Simulation summary

Mg3Y3Ir2Zn (P31m, No. 157), neutral Y-site vacancy (V_Y), 27-atom cell / MS-PBEl / mean density of states in a window of roughly ±0.4 eV centred on E_F: 0.618 states/eV per atom
IrPt2CuAl8 (C222), neutral Pt vacancy (next to 8 Al and 2 Ir), 36-atom cell / HSE06 / mean density of states in a window of roughly ±0.4 eV centred on E_F: 0.335 states/eV per atom
Ti3WSi8 (C222, No. 21), neutral Ti-site vacancy (V_Ti) (site 1 of 2), 24-atom cell / PBEsol / mean density of states in a window of roughly ±0.4 eV centred on E_F: 0.326 states/eV per atom
Ta5AlSi2 (I4/mcm, No. 140) / PBEsol / mean density of states in a window of roughly ±0.4 eV centred on E_F: 0.294 states/eV per atom
PtAu3 (Pmmm) / r²SCAN+SOC / mean density of states in a window of roughly ±0.4 eV centred on E_F: 0.413 states/eV per atom
NbVCu2Ge4 (P4mm, No. 99), Ta dopant on a vanadium site (Ta_V), 1 in 4 / HSE06 (remark: doubtful: the cell isn't fully relaxed) / mean density of states in a window of roughly ±0.4 eV centred on E_F: 0.186 states/eV per atom
IrCoCu2Al6 (P3m1, No. 156), neutral Co-site vacancy (V_Co), 40-atom cell / HSE12 / mean density of states in a window of roughly ±0.4 eV centred on E_F: 0.188 states/eV per atom
InGa4P2Sb3 (Cm, No. 8) / HSE06 / mean density of states in a window of roughly ±0.4 eV centred on E_F: 0.010 states/eV per atom